[HSE06 on r²SCAN geometries] amorphous indium gallium oxide with an atomic In:Ga ratio of 1:2, Ga atom (neighbours O at 1.81, 1.82, 1.84 and 1.92 Å; nearest metal Ga at 2.91 Å; 2.51 Å from the defect) at interstitial H (charge +1; as a hydroxyl; nearest metals Ga at 2.5 Å, In at 2.6 Å, Ga at 2.7 Å, Ga at 2.8 Å and In at 3.2 Å) (remark: such values missed their lab check; a learned potential made the glass; the sign means little, as η is near 1): nuclear quadrupole coupling constant C_Q of ⁷¹Ga = -24.0 MHz, η (EFG) = 0.94
[rev-vdW-DF2] N(CH3)2 adlayer on Al-terminated NiAl(100), 1.0 nm² cell (remark: a forced packing, past saturation): WF at 7.0 per nm² = 3.23 eV, mean Bader partial charge summed over each adsorbate, at 7.0 adsorbates per square nanometer = -0.83 e
[HSE06 at r²SCAN's lattice] gallium(III) arsenide (GaAs), Te_As-Si_As, charge 0, Cs symmetry, local vibrational mode: the 2nd highest of 3: harmonic vibrational frequency (64-site supercell, single k-point) = 407 cm-1
[HSE06] an O vacancy near the interface of Hf0.5Zr0.5O2/SiO2 on Si(001), 1.0 Å into the amorphous SiO2 from interface 4, the lower (001) face of Si against SiO2, at a site bonded to 2 Si (remark: one site in one model): spin-only total magnetic moment of the supercell, charge state 0 = 0.00 Bohr magnetons, shortest distance between Si atoms on opposite sides of the vacancy, charge state 0 = 2.43 Å
[harmonic transition-state theory on r²SCAN+rVV10//rev-vdW-DF2] reaction Rh(EtCp)(cod)* → Rh(cyclo[CCH2CH2CHCHCH2CH2CH])(EtCp)* + H* on Rh(211) precovered with 1.1 (EtCp) per nm², 1.78 nm² cell, cod: 1,5-cyclooctadiene (remark: the same calculation in rev-vdW-DF2 missed its lab check on clean surfaces' barriers; DFT didn't follow the whole path; the slab's lower magnetic state isn't used; may be too fast, as any rise to the separated fragments isn't counted): base-10 logarithm of the reaction probability per incident gas molecule at 300 °C, if not blocked by the layer = 0.0
[r2SCAN] amorphous phase of In-Ga-Zn-O with 3:2:1 cation stoichiometry, O atom (bonded to 2 Ga and 1 Zn; 3.43 Å from the defect) at interstitial H (charge -1; as a hydroxyl; nearest metals Ga at 2.5 Å, Ga at 2.6 Å, Ga at 2.6 Å, In at 2.8 Å and In at 2.8 Å) (remark: not checked against measurements; a learned potential made the glass; it may ionize in a larger cell; metals trap two of the electrons, and in HSE06 such forms are almost never as stable as charge +1; includes a lasting rearrangement of the glass; without the cell's charged background, about 0.2 eV higher per unit of positive charge; with the core hole its sign may differ): initial-state ΔBE(O 1s) vs. the O mean in the defect-free film = 0.64 eV, initial-state contribution to the O 1s binding energy shift, referenced to the same atom with no defect present = 0.09 eV
[r²SCAN+rVV10] hydroxylated (-111)-oriented monoclinic HfO2 surface with 2.3 × 10¹⁴ terminal and 2.3 × 10¹⁴ bridging OH per cm², band of the Mo-O stretch of O bonded to Hf and Mo (one mode per cell) at the reacting site after the step O-MoF5* + H2O → O-MoF4(OH)* + HF (earlier: MoF6 binds at O-H and loses F as HF), 1.3 nm² cell (remark: other bonds also changed, which the equation doesn't show; the product may have lower forms): bond length averaged over the stretching bonds = 1.719 Å, longitudinal Cartesian force constant between the bonded atoms = 38.7 eV/Å²
[rev-vdW-DF2] α-cristobalite SiO2(101) with 4.9 single silanols per nm², band of the Si-O stretch of OH bonded to Si (mixed with the bend of OH bonded to Si; motion of the slab's own bonds; the lower in wavenumber of 2 such; one mode per cell) at the reacting site after the step Zr-O-H* + HfCl4 → Zr-O-HfCl3* + HCl (earlier: ZrCl4 binds at O-H and loses Cl as HCl, then H2O replaces the grafted group's Cl with OH, releasing HCl (three times)), 1.6 nm² cell (remark: the product may have lower forms): bond length averaged over the stretching bonds = 1.640 Å
[r²SCAN + a Boltzmann size-effect model] Pd2In intermetallic (Pnma), (111) top surface, current along [1-10], single crystal with fully diffuse surfaces (remark: not checked against measurements; its bulk resistivity comes from a calculation that missed its lab check): resistivity at 295 K for a film thickness of 5 nm = 38.9 μΩ-cm, resistivity at 295 K for a film thickness of 10 nm = 28.9 μΩ-cm, resistivity at 295 K for a film thickness of 20 nm = 23.4 μΩ-cm
[PBE0-D3(BJ)//ωB97X-D3(BJ)] gas-phase ion-pair formation e⁻ + YH(tBu)2 → Y(tBu)2⁺ (rearranged) + H⁻ + e⁻ (remark: not checked against measurements): thermochemical threshold at 0 K = 7.17 eV
[G0W0@ωB97X-D3(BJ)//ωB97X-D3(BJ)] gaseous CoCp(CO)(NMe3), name: carbonyl(cyclopentadienyl)(trimethylamine)cobalt (remark: not checked against measurements; a ground state's spin is unsure): vertical ionization energy from occupied level 13 (counted from the HOMO, degenerate levels as one) = 10.3 eV, vertical ionization energy from occupied level 14 (counted from the HOMO, degenerate levels as one) = 10.7 eV, vertical ionization energy from occupied level 15 (counted from the HOMO, degenerate levels as one) = 12.4 eV, vertical ionization energy from occupied level 16 (counted from the HOMO, degenerate levels as one) = 13.0 eV, vertical ionization energy from occupied level 17 (counted from the HOMO, degenerate levels as one) = 13.0 eV, vertical ionization energy from occupied level 18 (counted from the HOMO, degenerate levels as one) = 13.3 eV
[r2SCAN] InGaZnO4 in a low-density amorphous state at 5.53 g/cm³, O atom (bonded to 1 In, 1 Ga and 1 Zn; 3.35 Å from the defect) at an O vacancy (charge +2; the missing O was bonded to 1 In, 1 Ga and 2 Zn; nearest metals Zn at 1.5 Å, Ga at 2.3 Å, In at 2.4 Å, Ga at 3.2 Å and Zn at 3.3 Å) (remark: not checked against measurements; a learned potential made the glass; without the cell's charged background, about 0.2 eV higher per unit of positive charge; with the core hole its sign may differ): initial-state ΔBE(O 1s) vs. the O mean in the defect-free film = -0.49 eV, initial-state contribution to the O 1s binding energy shift, referenced to the same atom with no defect present = -0.05 eV
[r2SCAN] germanium (Ge), Li_i-B_Ge, at the measured lattice, charge 0, C3v symmetry, local vibrational mode: the 2nd highest of 4, 2-fold degenerate (remark: may depend on the cell's size and k-points): ¹¹B→¹⁰B isotope shift of the harmonic frequency for the defect's B atom = 22.1 cm-1
[r²SCAN ΔSCF] amorphous gallium zinc oxide with an atomic Ga:Zn ratio of 1:1, O atom (neighbours Ga at 1.82 Å (which has 4 O), Zn at 1.89 Å (3 O), Ga at 1.91 Å (4 O); 2.81 Å from the defect) at an O vacancy (charge 0; the missing O was bonded to 2 Ga and 1 Zn; nearest metals Zn at 1.4 Å, Ga at 1.7 Å, Ga at 3.0 Å, Ga at 3.1 Å and Ga at 3.4 Å) (remark: not checked against measurements; a learned potential made the glass): E_B(O 1s) − ⟨E_B(O 1s, defect-free film)⟩ = 0.48 eV
[r²SCAN+rVV10] BiSbTe3 (P2/m), Ga_Bi, an ordered alloy: unpaired electron count at charge 0 = 0.0
[DD-PBE0 on HSE06 geometries] corundum (aluminium oxide), Hf_Al-Cl_O, charge +1, spin 1/2, about C1 symmetry, nucleus: Al with 6 O at 1.84 to 2.00 Å, 3.48 Å from the atom with the most spin (remark: the isotropic part lacks core polarization): isotropic ²⁷Al HFCC = 24.5 MHz, b(²⁷Al) = (A_∥ − A_iso)/2 = 1.48 MHz